When Y₂Mn₃FeSi₄ (P4̄m2) is calculated with PBEsol+DMFT, the largest lasting moment of a d shell in the paramagnet is 2.011 μB and the largest instantaneous moment of a d shell is 2.594 μB.
When Co₂Cu₇Sn₃ (P3m1) is calculated with PBEsol+DMFT, the largest lasting moment of a d shell in the paramagnet is 0.383 μB, the largest instantaneous moment of a d shell is 1.381 μB and the mass enhancement of the quasiparticles is 1.458.
We ran PBEsol+DMFT on CrPd₃ (I4/mmm) (biaxially strained by -1.6% in the (001) plane) and found that its largest lasting moment of a d shell in the paramagnet is 4.026 μB and its largest instantaneous moment of a d shell is 4.167 μB.
When MoIr₃Co₂ (P6̄m2) is calculated with PBEsol+DMFT, the largest lasting moment of a d shell in the paramagnet is 0.877 μB, the largest instantaneous moment of a d shell is 1.747 μB and the mass enhancement of the quasiparticles is 2.044.
We ran PBEsol+DMFT on TiNi₆As (P4/mmm) and found that its largest lasting moment of a d shell in the paramagnet is 0.079 μB, its largest instantaneous moment of a d shell is 1.595 μB and its mass enhancement of the quasiparticles is 1.394.
When NbCo4Al (F-43m) is calculated with PBEsol+DMFT, the largest lasting moment of a d shell in the paramagnet is 0.249 μB, the largest instantaneous moment of a d shell is 1.743 μB and the mass enhancement of the quasiparticles is 1.457.
We ran PBEsol+DMFT on Sr4Rh2Au2CN (I4/mmm) and found that its largest lasting moment of a d shell in the paramagnet is 0.000 μB, its largest instantaneous moment of a d shell is 1.185 μB and its mass enhancement of the quasiparticles is 1.022.
When Ti₆C (P3̄1m) is calculated with PBEsol+DMFT, the largest lasting moment of a d shell in the paramagnet is 0.122 μB, the largest instantaneous moment of a d shell is 1.633 μB and the mass enhancement of the quasiparticles is 1.179.
We ran PBEsol+DMFT on CoPtAl₂ (P2₁) and found that its largest lasting moment of a d shell in the paramagnet is 0.415 μB, its largest instantaneous moment of a d shell is 1.386 μB and its mass enhancement of the quasiparticles is 1.573.
We ran PBEsol+DMFT on MnNi₅ (P6̄2m) and found that its largest lasting moment of a d shell in the paramagnet is 3.391 μB and its largest instantaneous moment of a d shell is 3.585 μB.
When TaMo2 (Fd-3m) is calculated with PBEsol+DMFT, the largest lasting moment of a d shell in the paramagnet is 0.084 μB, the largest instantaneous moment of a d shell is 1.749 μB and the mass enhancement of the quasiparticles is 1.068.
When TiNi₄Cu (F4̄3m) (P = 10 GPa) is calculated with PBEsol+DMFT, the largest lasting moment of a d shell in the paramagnet is 0.079 μB, the largest instantaneous moment of a d shell is 1.623 μB and the mass enhancement of the quasiparticles is 1.455.
We ran PBEsol+DMFT on Al₅Pt₄Mn (P4/mmm) and found that its largest lasting moment of a d shell in the paramagnet is 2.096 μB and its largest instantaneous moment of a d shell is 2.650 μB.
When VIrCoNi (Pmmm) is calculated with PBEsol+DMFT, the largest lasting moment of a d shell in the paramagnet is 0.457 μB, the largest instantaneous moment of a d shell is 1.829 μB and the mass enhancement of the quasiparticles is 1.621.
We ran PBEsol+DMFT on Mn₂IrCo₃Ga₂ (P4̄m2) and found that its largest lasting moment of a d shell in the paramagnet is 3.405 μB and its largest instantaneous moment of a d shell is 3.596 μB.
When MnOsSi2 (P21) is calculated with PBEsol+DMFT, the largest lasting moment of a d shell in the paramagnet is 1.117 μB, the largest instantaneous moment of a d shell is 2.170 μB and the mass enhancement of the quasiparticles is 2.075.
When Ni3Si (Fm-3m) is calculated with PBEsol+DMFT, the largest lasting moment of a d shell in the paramagnet is 0.100 μB, the largest instantaneous moment of a d shell is 0.996 μB and the mass enhancement of the quasiparticles is 1.412.
We ran PBEsol+DMFT on Ag₂CuAlSe₄ (I4̄) and found that its largest lasting moment of a d shell in the paramagnet is 0.025 μB, its largest instantaneous moment of a d shell is 0.401 μB and its mass enhancement of the quasiparticles is 1.004.
When Mg6MnAs2 (P-62m) (P-62m order with 42% unlike pairs) is calculated with PBEsol+DMFT (remark: not the ground state), the largest lasting moment of a d shell in the paramagnet is 2.988 μB and the largest instantaneous moment of a d shell is 3.172 μB.
When HfPd8 (I4/mmm) (+2% uniaxial strain along [001]) is calculated with PBEsol+DMFT, the largest lasting moment of a d shell in the paramagnet is 0.042 μB, the largest instantaneous moment of a d shell is 0.700 μB and the mass enhancement of the quasiparticles is 1.079.
When A15 Ti₃Ir (Pm3̄n) (uniaxial [110] strain of +0.75%) is calculated with PBEsol+DMFT, the largest lasting moment of a d shell in the paramagnet is 0.179 μB, the largest instantaneous moment of a d shell is 1.635 μB and the mass enhancement of the quasiparticles is 1.182.
When TiInSn (Cmcm) is calculated with PBEsol+DMFT, the largest lasting moment of a d shell in the paramagnet is 0.235 μB, the largest instantaneous moment of a d shell is 1.695 μB and the mass enhancement of the quasiparticles is 1.228.
We ran PBEsol+DMFT on TaNbWRu3 (P4mm) and found that its largest lasting moment of a d shell in the paramagnet is 0.119 μB, its largest instantaneous moment of a d shell is 1.729 μB and its mass enhancement of the quasiparticles is 1.101.
We ran PBEsol+DMFT on YTa₄Mn₅ (P4/mmm) and found that its largest lasting moment of a d shell in the paramagnet is 0.566 μB, its largest instantaneous moment of a d shell is 1.930 μB and its mass enhancement of the quasiparticles is 1.435.
We ran PBEsol+DMFT on MoAu₅ (P2/m) (biaxially strained by -0.8% in the (001) plane) and found that its largest lasting moment of a d shell in the paramagnet is 2.073 μB and its largest instantaneous moment of a d shell is 2.682 μB.
When CaCuFeGe2 (I-4m2) (-1.2% biaxial strain in the (001) plane) is calculated with PBEsol+DMFT (remark: not the ground state), the largest lasting moment of a d shell in the paramagnet is 1.368 μB, the largest instantaneous moment of a d shell is 2.096 μB and the mass enhancement of the quasiparticles is 2.648.
We ran PBEsol+DMFT on Cr₃Ge (Fm3̄m) and found that its largest lasting moment of a d shell in the paramagnet is 0.628 μB, its largest instantaneous moment of a d shell is 2.108 μB and its mass enhancement of the quasiparticles is 1.604.
When Nb₂MoRu (P4/mmm) is calculated with PBEsol+DMFT, the largest lasting moment of a d shell in the paramagnet is 0.061 μB, the largest instantaneous moment of a d shell is 1.717 μB and the mass enhancement of the quasiparticles is 1.117.
We ran PBEsol+DMFT on Pd6Cu2Zn (Fmmm) and found that its largest lasting moment of a d shell in the paramagnet is 0.039 μB, its largest instantaneous moment of a d shell is 0.598 μB and its mass enhancement of the quasiparticles is 1.048.
We ran PBEsol+DMFT on Mn2CAs2O2 (C2/m) and found that its largest lasting moment of a d shell in the paramagnet is 4.779 μB and its largest instantaneous moment of a d shell is 4.802 μB.
We ran PBEsol+DMFT on LiNbO3-type MgTiO3 (R3c) and found that its largest lasting moment of a d shell in the paramagnet is 0.000 μB and its largest instantaneous moment of a d shell is 1.173 μB.
When TaFeAgO₆ (P312) (in the TaRuAgO₆ lattice) is calculated with PBEsol+DMFT, the largest lasting moment of a d shell in the paramagnet is 2.934 μB and the largest instantaneous moment of a d shell is 3.202 μB.